DFT results

1. monoclinic ZrO2 (P21/c), interstitial H next to interstitial H, charge -1, spin 1/2, about C1 symmetry, nucleus: Zr with 7 O at 2.08 to 2.26 Å, 3.24 Å from the atom with the most spin: r²SCAN on HSE06 geometries (remark: hardly checked against measurements for such a metal; this charge is never the stable one; much of the isotropic part may be the PAW potential's error; the isotropic part is numerically unsure by about 3 MHz; the orbital term is left out, and may be large; the isotropic part lacks core polarization; in a test radical the isotropic part was over 25% off the all-electron value) isotropic component of the ⁹¹Zr hyperfine tensor 23.1 MHz
2. HfZrO4 (Pc), Al on Zr's site, polar orthorhombic phase, Hf and Zr in alternate (001) planes, charge 0, spin 1/2, about C1 symmetry, nucleus: Zr with 7 O at 2.04 to 2.29 Å, 3.68 Å from the atom with the most spin: DFT-HSE06 (remark: a lower, rearranged state exists; the isotropic part is numerically unsure by about 3 MHz; the isotropic part lacks core polarization) isotropic component of the ⁹¹Zr hyperfine tensor 2.35 MHz